DFT results

## HfZrO4 [Pc], Y–Y complex (Y_Hf–Y_Hf), an ordered alloy
HSE06 results
complex binding energy for (Y_Hf-Y_Hf)^{×} formed from Y_Hf^{×} + Y_Hf^{×} (positive = bound): 0.18 eV
complex binding energy for (Y_Hf-Y_Hf)′′ formed from Y_Hf′ + Y_Hf′ (positive = bound): -0.18 eV